First-principles data

monoclinic C₆H₉NO₅S (space group P2₁) by r2SCAN+rVV10 -> 2p-projected electron count per N site in the occupied bands 3.9, centroid of the occupied N 2p PDOS (E_VBM = 0) -7.76 eV, 3p-projected electron count per S site in the occupied bands 1.3, centroid of the occupied S 3p PDOS (E_VBM = 0) -7.00 eV
K2ErBiSe4 (space group P2/m) by r2SCAN+rVV10 -> mean atoms-in-molecules (AIM) basin volume for K 21.3 Å³, mean atoms-in-molecules (AIM) basin volume for Er 15.9 Å³, mean atoms-in-molecules (AIM) basin volume for Bi 23.5 Å³, mean atoms-in-molecules (AIM) basin volume for Se 37.4 Å³